Relaxed structures from a DFT study of interstitial O near the interface of amorphous HfO2 on monolayer MoS2

They can include metastable forms and reference structures, such as a clean host or a free molecule. Learned potentials proposed many of the starting structures, and made any amorphous part.

A periodic cell (H8Hf46Mo16O97S32, charge -2), relaxed in r2SCAN+rVV10:
199
Lattice="12.6898 0 0 0 10.9897 0 0 0 19.6023" pbc="T T T"
S 1.514 1.161 1.039
S 7.803 1.383 1.44
S 11.007 1.412 1.438
S 11.006 6.823 1.434
S 9.42 9.633 1.448
S 12.601 9.567 1.399
S 4.645 1.404 1.455
S 6.209 4.128 1.488
S 9.422 4.11 1.47
S 12.631 4.077 1.488
S 1.497 6.825 1.483
S 4.619 6.861 1.539
S 7.798 6.861 1.473
S 3.107 9.566 1.454
S 6.226 9.615 1.499
S 3.023 4.087 1.552
Mo 3.005 0.463 2.929
Mo 12.661 0.465 2.892
Mo 6.229 0.461 3.02
Mo 9.408 0.466 2.986
Mo 7.818 3.212 3.011
Mo 11.013 3.222 3.035
Mo 9.405 5.947 3.008
Mo 12.588 5.938 3.031
Mo 1.49 8.677 2.992
Mo 7.824 8.701 3.017
Mo 11.01 8.676 2.966
Mo 1.46 3.181 3.14
Mo 4.64 3.206 3.06
Mo 3.058 5.941 3.091
Mo 6.231 5.95 3.055
Mo 4.661 8.693 3.063
S 1.459 1.303 4.546
S 11.016 1.344 4.54
S 10.985 6.873 4.546
S 9.442 9.606 4.513
S 12.6 9.633 4.484
S 4.605 1.343 4.559
S 7.825 1.379 4.559
S 6.249 4.111 4.599
S 9.405 4.122 4.578
S 12.565 4.136 4.623
S 1.463 6.884 4.603
S 4.658 6.87 4.631
S 7.837 6.877 4.58
S 3.036 9.643 4.551
S 6.254 9.631 4.602
S 3.073 4.109 4.662
H 8.97 10.103 6.645
H 11.345 7.451 6.853
H 8.948 3.412 7.138
O 2.425 2.034 7.253
O 11.877 10.648 7.293
O 9.107 10.767 7.332
O 12.012 2.577 7.374
H 6.248 5.454 7.396
O 12.145 7.517 7.39
Hf 10.692 1.174 7.492
O 1.535 4.761 7.636
O 6.652 6.324 7.556
O 3.588 6.634 7.615
O 5.279 3.884 7.782
O 4.255 9.788 7.844
O 8.875 2.831 7.916
O 1.864 9.771 8.008
Hf 3.044 0.51 8.332
O 5.111 1.093 8.265
Hf 3.543 4.742 8.251
Hf 0.992 2.85 8.364
O 10.994 4.976 8.39
O 7.505 8.982 8.483
Hf 12.626 9.286 8.455
Hf 6.539 2.6 8.643
Hf 0.063 5.831 8.586
Hf 3.216 8.206 8.671
Hf 5.923 10.218 8.858
O 1.263 7.502 9.107
O 7.445 0.68 9.237
O 0.991 1.116 9.333
Hf 7.146 7.052 9.268
O 10.399 0.744 9.408
O 9.059 6.432 9.429
O 10.66 8.867 9.427
Hf 9.048 10.074 9.391
O 2.953 3.211 9.587
O 7.409 4.42 9.56
Hf 9.548 4.398 9.626
O 5.236 8.077 9.597
O 0.612 4.265 9.979
O 3.604 5.606 10.125
O 3.116 0.172 10.337
O 12.12 6.558 10.445
O 0.423 9.691 10.412
O 5.892 2.548 10.509
O 11.083 3.206 10.591
O 3.01 8.302 10.822
O 8.39 8.558 10.845
O 5.74 10.585 10.79
Hf 10.156 7.367 10.949
O 8.511 2.665 10.996
O 6.452 6.242 11.1
Hf 1.12 0.532 11.234
Hf 0.834 7.903 11.235
Hf 10.265 1.572 11.312
Hf 4.556 6.938 11.341
O 8.825 10.95 11.302
Hf 7.048 1.083 11.424
Hf 2.786 4.039 11.421
O 10.193 5.349 11.397
Hf 6.759 4.18 11.543
Hf 12.137 4.705 11.652
Hf 3.976 10.178 11.87
O 1.446 5.568 11.969
O 1.723 2.321 12.137
O 11.586 8.266 12.141
O 11.988 0.763 12.198
O 4.774 4.352 12.225
O 5.206 8.61 12.479
O 2.048 10.338 12.582
Hf 8.225 9.332 12.763
O 4.505 0.627 13.049
O 6.773 2.472 13.017
O 8.129 4.703 13
O 9.23 7.42 12.978
O 1.444 7.976 13.098
O 3.688 6.611 13.191
O 7.107 10.926 13.191
O 9.768 1.728 13.291
O 12.286 3.654 13.365
O 9.919 9.864 13.512
O 2.701 4.078 13.687
O 12.16 6.202 13.662
Hf 1.729 6.14 14.03
Hf 11.011 7.974 14.08
Hf 11.163 0.403 14.169
Hf 1.273 2.59 14.244
O 5.962 6.003 14.16
Hf 8.476 3.045 14.258
Hf 5 7.817 14.348
Hf 4.565 4.527 14.424
Hf 8.004 6.312 14.365
O 7.163 8.345 14.381
Hf 5.84 0.914 14.458
Hf 1.555 9.55 14.484
O 12.192 9.607 14.592
O 1.579 0.589 14.835
O 3.524 9.149 14.863
O 4.701 2.55 15.098
O 9.943 6.197 15.114
Hf 11.518 4.809 15.153
O 12.273 1.924 15.26
O 0.896 4.599 15.364
O 1.363 7.589 15.435
O 7.463 1.827 15.522
O 10.079 3.352 15.454
O 7.719 4.557 15.465
O 3.38 5.846 15.504
O 5.715 10.303 15.643
O 10.095 0.572 15.793
O 9.805 8.755 15.877
O 2.164 2.593 16.251
O 11.931 6.668 16.344
O 7.816 6.935 16.443
O 5.242 7.827 16.363
O 5.244 4.524 16.585
Hf 7.091 8.916 16.584
O 1.627 9.697 16.738
Hf 3.901 9.529 16.875
Hf 11.157 2.154 16.999
Hf 1.322 0.731 17.139
Hf 4.213 2.544 17.084
O 11.731 4.195 17.137
Hf 10.11 7.153 17.092
O 3.465 0.55 17.205
O 8.031 10.58 17.175
O 12.015 0.176 17.338
Hf 1.129 4.062 17.34
Hf 7.175 5.097 17.304
Hf 0.769 7.792 17.282
Hf 10.196 10.24 17.359
Hf 7.715 1.598 17.497
Hf 3.764 6.02 17.468
O 3.065 7.925 17.831
O 5.784 1.691 17.918
O 1.537 5.988 17.875
O 11.514 8.523 17.927
O 0.341 2.339 18.058
O 7.871 3.482 18.094
O 3.19 4.069 18.056
O 5.662 9.442 18.137
O 9.713 1.297 18.177
O 9.121 5.713 18.221
O 8.841 8.528 18.217
O 5.658 6.098 18.482
H 5.865 10.271 18.591
H 9.499 4.941 18.659
H 5.817 6.843 19.074
H 8.687 8.36 19.154
O 1.636 0.29 19.28

A periodic cell (H8Hf46Mo16O97S32, charge -1, net moment 1 μB), relaxed in r2SCAN+rVV10:
199
Lattice="12.6898 0 0 0 10.9897 0 0 0 19.6023" pbc="T T T"
O 1.747 0.81 0.093
S 7.829 1.018 1.497
S 11.042 1 1.517
S 6.245 3.781 1.532
S 9.457 3.765 1.484
S 12.654 3.761 1.49
S 1.549 6.52 1.537
S 7.834 6.527 1.528
S 11.051 6.506 1.482
S 12.648 9.25 1.513
S 1.579 0.958 1.565
S 4.678 1.013 1.574
S 3.115 3.759 1.567
S 4.668 6.535 1.604
S 3.134 9.264 1.575
S 6.263 9.254 1.585
S 9.448 9.259 1.558
Mo 7.859 2.858 3.046
Mo 11.05 2.862 3.044
Mo 9.455 5.599 3.042
Mo 6.281 0.114 3.114
Mo 9.409 0.112 3.07
Mo 12.678 0.117 3.068
Mo 1.521 2.818 3.091
Mo 4.695 2.851 3.123
Mo 3.105 5.598 3.127
Mo 6.278 5.599 3.107
Mo 12.634 5.593 3.055
Mo 1.533 8.34 3.101
Mo 7.856 8.338 3.112
Mo 11.045 8.316 3.062
Mo 3.112 0.088 3.156
Mo 4.69 8.347 3.158
S 11.011 1.043 4.609
S 7.864 1.059 4.634
S 6.308 3.763 4.649
S 9.46 3.77 4.596
S 12.619 3.773 4.608
S 7.891 6.497 4.641
S 11.034 6.487 4.601
S 9.473 9.251 4.615
S 12.624 9.262 4.614
S 1.505 1.008 4.686
S 4.708 1.03 4.696
S 3.099 3.761 4.674
S 1.498 6.507 4.656
S 4.703 6.495 4.689
S 3.087 9.233 4.706
S 6.295 9.271 4.696
H 8.982 10.119 6.661
H 11.204 7.533 6.957
H 8.925 3.481 7.118
O 2.411 2.143 7.228
O 11.875 10.743 7.267
O 9.11 10.812 7.319
O 11.977 2.658 7.354
H 6.221 5.556 7.387
O 12.07 7.605 7.375
Hf 10.666 1.247 7.478
O 6.624 6.428 7.533
O 1.518 4.856 7.596
O 3.565 6.732 7.596
O 5.259 3.992 7.762
O 4.246 9.901 7.81
O 8.84 2.915 7.905
O 1.849 9.877 7.973
O 5.102 1.202 8.245
Hf 3.524 4.839 8.239
Hf 3.033 0.619 8.306
Hf 0.963 2.952 8.333
O 10.963 5.074 8.342
Hf 12.607 9.374 8.417
O 7.493 9.072 8.472
Hf 6.525 2.704 8.622
Hf 0.038 5.922 8.552
Hf 3.198 8.321 8.629
Hf 5.916 10.319 8.83
O 1.239 7.603 9.056
O 7.437 0.777 9.213
Hf 7.133 7.139 9.249
O 0.978 1.215 9.295
O 10.389 0.824 9.395
O 9.052 6.54 9.405
O 10.646 8.956 9.41
Hf 9.033 10.158 9.384
O 7.393 4.539 9.539
O 2.925 3.315 9.564
Hf 9.532 4.501 9.594
O 5.224 8.188 9.567
O 0.561 4.369 9.92
O 3.619 5.691 10.117
O 3.107 0.292 10.308
O 12.108 6.653 10.42
O 0.398 9.799 10.369
O 5.886 2.654 10.492
O 11.066 3.306 10.561
O 2.99 8.407 10.769
O 8.376 8.652 10.839
O 5.733 10.688 10.763
Hf 10.144 7.465 10.935
O 8.498 2.771 10.966
O 6.434 6.348 11.09
Hf 1.104 0.634 11.188
Hf 0.813 8.014 11.179
O 8.81 0.059 11.289
Hf 10.249 1.677 11.28
Hf 4.546 7.074 11.3
Hf 7.04 1.185 11.401
Hf 2.828 4.14 11.402
O 10.18 5.445 11.371
Hf 6.76 4.285 11.527
Hf 12.126 4.8 11.62
Hf 3.976 10.305 11.843
O 1.439 5.627 11.936
O 1.716 2.432 12.082
O 11.577 8.376 12.117
O 11.98 0.877 12.174
O 4.79 4.416 12.235
O 5.184 8.725 12.464
O 2.031 10.408 12.509
Hf 8.207 9.432 12.748
O 4.492 0.754 13.022
O 6.789 2.57 13.004
O 8.118 4.813 12.998
O 9.222 7.526 12.976
O 1.44 8.053 13.037
O 3.688 6.705 13.149
O 7.086 0.033 13.171
O 9.747 1.83 13.262
O 12.253 3.719 13.349
O 9.908 9.966 13.497
O 12.133 6.288 13.604
O 2.703 4.183 13.652
Hf 1.728 6.235 13.982
Hf 11.125 0.5 14.122
Hf 1.264 2.737 14.138
Hf 11.009 8.076 14.064
Hf 8.472 3.156 14.247
O 5.953 6.104 14.171
Hf 4.981 7.913 14.327
Hf 5.836 1.033 14.433
Hf 4.566 4.625 14.417
Hf 7.99 6.426 14.361
O 7.134 8.46 14.373
Hf 1.554 9.619 14.392
O 12.197 9.728 14.552
O 1.643 0.698 14.692
O 3.515 9.269 14.825
O 4.717 2.66 15.099
Hf 11.5 4.938 15.126
O 9.921 6.302 15.105
O 12.373 1.921 15.316
O 0.87 4.732 15.303
O 10.123 3.424 15.413
O 1.358 7.698 15.374
O 7.46 1.944 15.514
O 7.742 4.667 15.475
O 3.371 5.964 15.47
O 5.675 10.446 15.648
O 10.107 0.693 15.776
O 9.819 8.87 15.852
O 2.189 2.767 16.112
O 11.912 6.817 16.27
O 7.798 7.066 16.441
O 5.204 7.959 16.351
O 5.228 4.649 16.579
Hf 7.048 9.042 16.585
O 1.587 9.84 16.65
Hf 1.226 0.891 16.759
Hf 3.858 9.68 16.839
Hf 11.148 2.272 16.996
Hf 4.172 2.647 17.073
O 11.733 4.318 17.114
Hf 10.094 7.271 17.076
O 8.017 10.7 17.143
O 3.325 0.697 17.205
Hf 0.749 7.92 17.222
Hf 1.14 4.178 17.271
Hf 7.153 5.216 17.299
Hf 10.189 10.354 17.328
O 12.003 0.28 17.365
Hf 3.744 6.159 17.433
Hf 7.681 1.712 17.488
O 1.517 6.12 17.817
O 3.021 8.075 17.786
O 5.736 1.766 17.902
O 0.396 2.427 17.944
O 11.504 8.617 17.917
O 3.164 4.197 18.027
O 7.798 3.592 18.114
O 5.606 9.599 18.134
O 9.69 1.438 18.159
O 9.12 5.807 18.195
O 8.835 8.66 18.201
O 5.637 6.252 18.465
H 9.501 5.033 18.627
H 5.798 10.45 18.557
H 5.803 7.023 19.021
H 8.749 8.56 19.158

A periodic cell (H8Hf46Mo16O97S32), relaxed in r2SCAN+rVV10:
199
Lattice="12.6898 0 0 0 10.9897 0 0 0 19.6023" pbc="T T T"
O 11.161 2.32 0.111
S 9.408 10.153 1.411
S 12.62 10.157 1.405
S 1.51 1.937 1.473
S 4.649 1.93 1.5
S 7.793 1.932 1.471
S 6.244 4.642 1.537
S 9.421 4.636 1.548
S 3.079 4.668 1.529
S 12.585 4.656 1.519
S 1.496 7.383 1.481
S 4.647 7.41 1.528
S 7.801 7.368 1.499
S 10.996 7.354 1.459
S 3.093 10.165 1.472
S 6.227 10.171 1.493
S 11.039 2.014 1.557
Mo 11.021 9.23 2.948
Mo 3.066 1.006 3.047
Mo 9.388 0.992 2.975
Mo 12.619 0.983 3.001
Mo 12.596 6.49 3.05
Mo 1.492 9.236 3.001
Mo 7.827 9.232 3.005
Mo 6.235 1.003 3.053
Mo 1.485 3.746 3.072
Mo 4.656 3.738 3.083
Mo 7.826 3.735 3.082
Mo 11.009 3.785 3.124
Mo 3.073 6.495 3.079
Mo 6.231 6.486 3.08
Mo 9.401 6.484 3.054
Mo 4.658 9.245 3.058
S 9.448 10.13 4.485
S 12.594 10.125 4.523
S 1.464 1.898 4.589
S 4.646 1.897 4.626
S 7.835 1.885 4.604
S 10.98 1.856 4.566
S 3.074 4.657 4.644
S 6.239 4.655 4.64
S 1.48 7.432 4.606
S 4.655 7.422 4.639
S 7.826 7.431 4.607
S 10.992 7.441 4.553
S 3.051 10.158 4.596
S 6.262 10.151 4.602
S 9.392 4.68 4.662
S 12.613 4.689 4.654
H 8.997 9.967 6.718
H 11.172 7.253 7.061
O 2.447 1.843 7.23
H 9.005 3.255 7.189
O 11.808 10.477 7.28
O 12.033 2.41 7.367
H 6.278 5.284 7.406
O 12.071 7.323 7.404
O 9.08 10.656 7.383
O 6.697 6.153 7.533
Hf 10.681 1.044 7.6
O 1.552 4.586 7.622
O 3.609 6.455 7.595
O 5.286 3.706 7.761
O 4.258 9.605 7.825
O 8.926 2.643 7.939
O 1.848 9.585 7.955
Hf 3.043 0.317 8.315
O 5.115 0.91 8.253
Hf 3.555 4.568 8.253
Hf 1.017 2.674 8.365
O 10.964 4.806 8.373
Hf 12.602 9.11 8.417
O 7.518 8.811 8.494
Hf 0.052 5.632 8.589
Hf 3.207 8.028 8.641
Hf 6.529 2.418 8.661
Hf 5.926 10.039 8.855
O 1.251 7.323 9.067
O 7.444 0.512 9.263
O 0.982 0.922 9.3
Hf 7.151 6.874 9.267
O 9.059 6.261 9.442
O 10.645 8.679 9.421
Hf 9.045 9.896 9.433
O 10.431 0.55 9.477
O 2.942 3.027 9.568
O 7.416 4.23 9.56
Hf 9.549 4.23 9.64
O 5.241 7.9 9.581
O 0.558 4.078 9.936
O 3.625 5.402 10.132
O 3.108 10.984 10.318
O 0.386 9.521 10.364
O 5.885 2.371 10.521
O 12.132 6.373 10.454
O 11.07 3.024 10.604
O 3.004 8.11 10.779
O 5.731 10.403 10.786
O 8.39 8.379 10.87
O 8.505 2.49 11.027
Hf 10.159 7.187 10.958
O 6.45 6.054 11.098
Hf 1.103 0.344 11.203
Hf 0.828 7.752 11.187
Hf 4.561 6.774 11.317
O 8.823 10.775 11.335
Hf 7.043 0.901 11.436
Hf 10.259 1.406 11.36
Hf 2.848 3.835 11.425
O 10.199 5.174 11.406
Hf 6.783 3.993 11.564
Hf 12.137 4.507 11.666
Hf 3.974 10.002 11.855
O 1.444 5.289 11.972
O 1.718 2.139 12.082
O 11.589 8.091 12.143
O 11.997 0.589 12.222
O 4.806 4.124 12.254
O 5.182 8.424 12.483
O 2.012 10.064 12.492
Hf 8.221 9.143 12.786
O 6.792 2.277 13.037
O 8.139 4.516 13.042
O 9.23 7.234 13.008
O 4.467 0.445 13.053
O 1.438 7.715 13.053
O 3.691 6.391 13.161
O 7.073 10.715 13.188
O 9.768 1.54 13.335
O 12.235 3.396 13.386
O 9.913 9.687 13.54
O 2.72 3.855 13.666
O 12.134 5.967 13.674
Hf 1.719 5.901 14.007
Hf 11.011 7.768 14.077
Hf 11.15 0.206 14.184
Hf 1.261 2.432 14.152
O 5.964 5.794 14.193
Hf 8.49 2.858 14.305
Hf 4.968 7.592 14.335
Hf 5.828 0.713 14.45
Hf 4.577 4.307 14.437
Hf 8.004 6.123 14.402
O 7.133 8.154 14.404
Hf 1.539 9.284 14.39
O 12.196 9.42 14.582
O 1.608 0.377 14.651
O 3.488 8.927 14.838
O 4.749 2.349 15.128
O 9.946 5.991 15.15
Hf 11.506 4.584 15.218
O 0.881 4.385 15.326
O 12.391 1.631 15.43
O 1.299 7.362 15.395
O 7.463 1.615 15.517
O 10.108 3.101 15.537
O 7.744 4.371 15.515
O 3.362 5.63 15.488
O 5.62 10.121 15.663
O 10.158 0.379 15.846
O 9.887 8.53 15.873
O 2.242 2.43 16.085
O 5.165 7.614 16.364
O 11.939 6.353 16.45
O 7.794 6.765 16.489
O 5.237 4.343 16.613
Hf 7.008 8.711 16.581
Hf 1.228 0.559 16.718
O 1.585 9.511 16.65
Hf 3.834 9.348 16.848
Hf 4.187 2.295 17.094
Hf 10.128 6.953 17.114
O 8 10.335 17.076
Hf 11.185 1.912 17.19
O 11.813 3.902 17.204
O 3.295 0.363 17.282
Hf 1.2 3.812 17.293
Hf 7.143 4.903 17.333
Hf 0.777 7.56 17.266
Hf 10.195 10.02 17.369
Hf 7.685 1.363 17.477
Hf 3.752 5.828 17.451
O 12.02 10.967 17.482
O 3.007 7.754 17.818
O 5.747 1.384 17.922
O 1.588 5.753 17.872
O 11.574 8.307 17.934
O 0.595 2.035 18.027
O 7.796 3.257 18.108
O 3.212 3.821 18.069
O 9.609 0.975 18.196
O 9.119 5.5 18.224
O 5.593 9.244 18.157
O 8.925 8.373 18.273
O 5.607 5.967 18.526
H 5.793 10.108 18.549
H 9.518 4.705 18.6
H 5.753 6.814 18.968
H 8.773 8.139 19.196

A periodic cell (H8Hf46Mo16O97S32, charge +1, net moment 1 μB), relaxed in r2SCAN+rVV10:
199
Lattice="12.6898 0 0 0 10.9897 0 0 0 19.6023" pbc="T T T"
O 0.565 8.994 0.097
S 11.374 0.879 1.447
S 1.886 0.873 1.504
S 8.152 0.879 1.488
S 0.31 3.642 1.478
S 9.764 3.645 1.454
S 8.148 6.387 1.546
S 11.383 6.369 1.465
S 9.782 9.115 1.511
S 5.012 0.88 1.569
S 3.466 3.632 1.577
S 6.565 3.654 1.553
S 1.907 6.369 1.554
S 0.366 9.076 1.572
S 3.476 9.104 1.581
S 6.591 9.105 1.58
S 5.009 6.378 1.653
Mo 8.191 2.726 3.031
Mo 11.372 2.728 2.993
Mo 9.784 5.467 3.03
Mo 11.372 8.185 3.031
Mo 0.268 10.976 3.029
Mo 9.779 10.97 3.019
Mo 1.859 2.698 3.078
Mo 5.026 2.707 3.137
Mo 0.275 5.458 3.051
Mo 6.612 5.461 3.146
Mo 1.906 8.175 3.132
Mo 8.203 8.211 3.103
Mo 3.434 10.944 3.12
Mo 6.607 10.952 3.102
Mo 3.436 5.445 3.162
Mo 5.031 8.206 3.177
S 1.815 0.872 4.624
S 8.217 0.914 4.586
S 11.341 0.925 4.556
S 0.246 3.621 4.584
S 9.801 3.632 4.569
S 11.366 6.36 4.584
S 0.256 9.134 4.579
S 9.817 9.146 4.6
S 5.027 0.866 4.677
S 3.417 3.594 4.688
S 6.649 3.608 4.668
S 1.819 6.346 4.68
S 5.031 6.359 4.725
S 8.242 6.375 4.653
S 3.44 9.128 4.71
S 6.648 9.135 4.693
H 8.967 10.106 6.705
H 11.008 7.544 7.137
O 2.27 2.122 7.189
H 8.889 3.518 7.158
O 11.892 2.674 7.312
O 11.774 10.74 7.258
O 9.032 10.846 7.316
H 6.165 5.595 7.394
O 11.935 7.616 7.395
O 6.579 6.471 7.502
O 3.472 6.777 7.535
Hf 10.59 1.263 7.553
O 1.42 4.882 7.589
O 5.165 4.033 7.727
O 4.14 9.924 7.821
O 8.78 2.92 7.915
O 1.75 9.888 7.975
O 4.987 1.234 8.241
Hf 3.433 4.891 8.225
Hf 2.919 0.631 8.321
Hf 0.869 2.971 8.327
O 10.877 5.081 8.371
Hf 12.509 9.386 8.445
O 7.385 9.118 8.469
Hf 6.413 2.738 8.629
Hf 12.634 5.943 8.58
Hf 3.108 8.327 8.646
Hf 5.806 10.358 8.848
O 1.142 7.624 9.059
O 7.333 0.819 9.209
Hf 7.028 7.185 9.249
O 0.863 1.246 9.305
O 10.323 0.836 9.438
O 8.946 6.565 9.413
O 10.53 8.983 9.41
Hf 8.92 10.19 9.408
O 2.833 3.344 9.52
O 7.286 4.56 9.53
Hf 9.423 4.529 9.623
O 5.113 8.203 9.571
O 0.513 4.397 9.964
O 3.469 5.758 10.078
O 2.99 0.308 10.317
O 11.998 6.685 10.428
O 0.293 9.813 10.386
O 5.769 2.695 10.492
O 10.978 3.337 10.575
O 2.883 8.417 10.798
O 8.262 8.693 10.835
O 5.627 10.727 10.776
Hf 10.031 7.498 10.94
O 8.399 2.816 10.975
O 6.334 6.385 11.08
Hf 0.988 0.653 11.209
Hf 0.725 8.024 11.209
O 8.697 0.106 11.296
Hf 10.144 1.719 11.315
Hf 4.433 7.063 11.338
Hf 6.927 1.233 11.412
Hf 2.64 4.191 11.359
O 10.072 5.478 11.391
Hf 6.633 4.331 11.529
Hf 12.011 4.835 11.646
Hf 3.86 10.321 11.853
O 1.304 5.716 11.953
O 1.587 2.477 12.071
O 11.464 8.398 12.128
O 11.871 0.911 12.206
O 4.641 4.535 12.188
O 5.079 8.743 12.46
O 1.917 10.43 12.526
Hf 8.084 9.48 12.75
O 4.373 0.776 13.028
O 6.661 2.632 13.001
O 7.993 4.865 13.005
O 9.096 7.574 12.972
O 1.303 8.094 13.086
O 6.977 0.09 13.182
O 3.561 6.757 13.197
O 9.639 1.883 13.286
O 12.14 3.776 13.374
O 9.789 10.02 13.497
O 2.565 4.239 13.632
O 12.021 6.349 13.688
Hf 1.586 6.286 14.034
Hf 11.01 0.543 14.149
Hf 1.145 2.789 14.142
Hf 10.875 8.136 14.051
O 5.831 6.15 14.183
Hf 8.365 3.215 14.254
Hf 4.87 7.97 14.338
Hf 5.711 1.087 14.431
Hf 4.424 4.684 14.4
Hf 7.871 6.474 14.366
O 7.017 8.514 14.376
Hf 1.425 9.644 14.429
O 12.06 9.77 14.588
O 1.525 0.736 14.684
O 3.39 9.303 14.85
O 4.596 2.72 15.092
O 9.816 6.386 15.118
Hf 11.384 4.998 15.207
O 12.265 1.965 15.344
O 0.749 4.763 15.345
O 7.343 2.002 15.506
O 10.007 3.482 15.454
O 7.64 4.72 15.49
O 3.227 5.98 15.499
O 1.188 7.732 15.455
O 5.552 10.515 15.671
O 9.986 0.756 15.805
O 9.602 8.945 15.869
O 2.088 2.808 16.113
O 7.661 7.107 16.445
O 5.104 8.023 16.359
O 11.778 6.777 16.458
O 5.103 4.689 16.604
Hf 6.95 9.103 16.572
Hf 1.114 0.923 16.73
O 1.47 9.882 16.677
Hf 3.746 9.717 16.861
Hf 11.049 2.293 17.035
Hf 4.061 2.69 17.074
Hf 9.927 7.335 17.083
O 11.651 4.288 17.186
O 7.888 10.771 17.192
O 3.184 0.742 17.293
Hf 1.043 4.195 17.31
Hf 7.012 5.269 17.297
Hf 0.611 7.971 17.333
Hf 10.042 10.397 17.346
O 11.88 0.331 17.385
Hf 3.611 6.19 17.449
Hf 7.575 1.786 17.471
O 2.927 8.111 17.806
O 5.633 1.814 17.909
O 1.419 6.144 17.877
O 11.282 8.716 17.892
O 0.373 2.407 18.026
O 3.062 4.211 18.079
O 9.574 1.503 18.206
O 7.661 3.659 18.154
O 9.004 5.851 18.211
O 8.626 8.695 18.235
O 5.503 9.641 18.167
H 9.393 5.035 18.546
O 5.51 6.362 18.477
H 5.711 10.515 18.53
H 5.661 7.26 18.805
H 8.457 8.516 19.164
